First-principles data

We ran GFN1-xTB (tight binding) on TiSi5N8 (space group F-43m) (remark: doubtful) and found that its average electron effective mass is 4.83 m_e.
When TiMoSi4 (space group Amm2) (+0.8% uniaxial strain along [100]) is calculated with PBEsol, the density of states within about 0.2 eV of the Fermi energy is 0.636 states/eV per atom, the E(ε) − E(0) is 0.234 meV/atom and the uniaxial stress σ (positive in tension) is 0.698 GPa.
We ran PBE on N₂TaV (space group P3m1, trigonal) (biaxially strained by -3% in the (0001) plane, cell otherwise fixed) and found that its density of states within about 0.2 eV of the Fermi energy is 0.350 states/eV per atom, its mean magnitude of the group velocity on the Fermi surface is 2.555 10⁵ m/s, its E(ε) − E(0) is 34.21 meV/atom and its mean in-plane normal stress in the tension-positive convention is -16.18 GPa.
When Cd₂HgTe₃ (space group P3m1, trigonal) is calculated with PBE+D3, the single-crystal elastic constant C44 is 8.77 GPa, the polycrystalline Poisson's ratio ν (Hill average) is 0.370, the longitudinal acoustic velocity (polycrystalline average) is 2.857 km/s, the polycrystalline shear wave velocity is 1.299 km/s and the ΘD (elastic) is 132.5 K.
We ran rev-vdW-DF2 on a sheet of ordered GeSe₀.₅Te₀.₅ (ε_biax = +6% in plane) and found that its VBM depth below vacuum is 5.13 eV.
We ran PBE on BiNbO₆Sr₂ (space group P4/mmm, tetragonal) and found that its density of states within about 0.2 eV of the Fermi energy is 0.139 states/eV per atom.
We ran PBE on ordered Ge₀.₂₅Si₀.₇₅O₂ (space group C2/m, monoclinic) (uniaxial strain ∥ [001]: +2%) and found that its directional harmonic mean hole mass ⟨1/mh*⟩⁻¹ is 1.323 m_e.
When InAlPAs (space group P3m1) is calculated with HSE06, the theoretical electronic band gap is 1.41 eV.
When GeSi₂ (space group P3m1, trigonal) (uniaxial strain ∥ [0001]: +2%) is calculated with r2SCAN, the directional harmonic mean hole mass ⟨1/mh*⟩⁻¹ is 0.176 m_e, the E(ε) − E(0) is 4.655 meV/atom and the uniaxial stress σ (positive in tension) is 3.546 GPa.
We ran revPBE on ordered Si₀.₅Ge₀.₂₅Sn₀.₂₅ (space group Pmma, orthorhombic) (uniaxial strain ∥ [100]: +1.6%) and found that its density of states within about 0.2 eV of the Fermi energy is 0.091 states/eV per atom.
When ZrNbC2 (space group P4/mmm) is calculated with PET-MAD-S 1.6 (machine-learned potential), the incompressibility is 248 GPa.
When Zr2CP (space group P4/mmm) is calculated with r2SCAN, the incompressibility is 174 GPa.
Measurements on SbI3 (R-3) find a band gap of 2.2 eV. We ran PBE+D3 on trigonal antimony(III) iodide and found that its theoretical minimum direct band gap is 2.055 eV.
When B2 RuAl (space group Pm-3m) is calculated with RPBE (remark: without LO-TO splitting), the highest phonon wavenumber at q = 0 (without LO–TO splitting) is 304 cm^-1.
We ran RPBE on ordered Si₀.₅Ge₀.₅O₂ (space group P2₁, monoclinic) (under biaxial strain of -1.5% in the (001) plane) (remark: doubtful) and found that its directional harmonic mean hole mass ⟨1/mh*⟩⁻¹ is 3.797 m_e.
We ran PBE on MgZnO2 (space group P3m1) (+2% biaxial strain in the (0001) plane, other dimensions held) and found that its nearest-neighbor distance averaged over all atoms is 2.023 angstrom, its shortest Mg–neighbor distance in the first coordination shell is 2.017 angstrom and its longest Mg–X distance (X = first-shell neighbor) is 2.027 angstrom.
When ordered GaTe₀.₂₅Se₀.₅S₀.₂₅ (space group P3m1, trigonal) is calculated with PBE+D3(BJ) (remark: doubtful), the one-third of the trace of the high-frequency dielectric tensor is 8.520 and the long-wavelength refractive index n∞ averaged over polarisation directions is 2.919.
When Ga₃STe₂ (space group P3̄m1, trigonal) (P3m1 ordering, 17% unlike pairs) is calculated with r2SCAN (remark: doubtful: a label or description may not fit the structure that was computed), the density of states within about 0.4 eV of the Fermi energy is 0.367 states/eV per atom and the relative energy vs. the P3̄m1 ordering with 33% heteroatomic pairs is -10.16 meV/atom.
When Nb₃O₈V (space group P2/m, monoclinic) is calculated with SevenNet-0 (machine-learned potential), the shear modulus (VRH average) is 49.69 GPa and the Young's modulus (Voigt–Reuss–Hill average) is 134.1 GPa.
We ran PBE on MoNbSi₈Ti₂ (space group Pmm2, orthorhombic) and found that its theoretical electronic band gap is 0.00 eV.
In experiments on NaCl (NaCl type, Fm-3m) at ambient pressure, the band gap is 8.5 eV. We ran GW (G₀W₀@PBE) on rocksalt common salt (space group Fm3̄m, cubic) (4 GPa) and found that its theoretical electronic band gap is 8.61 eV.
When Cd3SeTe2 (space group P3m1) is calculated with Stillinger-Weber (force field), the average volume per atom is 31.8 A^3/atom.
When Sn2SSeTe2 (space group P3m1) (on the lattice of Pt2SSeTe2) is calculated with rev-vdW-DF2, the theoretical electronic band gap is 0.00 eV.
When Pb3ZrSn2O9 (space group P-3m1) is calculated with r²SCAN+rVV10 (remark: doubtful), the directional harmonic mean hole mass ⟨1/mh*⟩⁻¹ is 0.606 m_e.